Computed values

* the gas-phase ion-pair formation e⁻ + ReO3(NH2) → ReO3⁻ + NH2⁺ + e⁻: PBE0-D3(BJ)//ωB97X-D3(BJ) (remark: not checked against measurements) thermodynamic energy threshold E_thr at 0 K 11.72 eV
* the gas-phase dissociative electron attachment e⁻ + Te(iPr)2 → Te(iPr)⁻ + iPr: B2GP-PLYP-D3(BJ)//ωB97X-D3(BJ) (remark: not checked against measurements) thermodynamic energy threshold E_thr at 0 K 0.33 eV
* dissociative electron attachment to gas-phase TaCl4(NSi2H6) yielding Cl⁻ and TaCl3(NSi2H6): r2SCAN-D4//ωB97X-D3(BJ) (remark: not checked against measurements) thermodynamic energy threshold E_thr at 0 K 0.42 eV
* gas-phase dissociative electron attachment e⁻ + SnMe2F → SnMeF⁻ + CH3: r2SCAN-D4//ωB97X-D3(BJ) (remark: not checked against measurements) thermodynamic energy threshold E_thr at 0 K 0.26 eV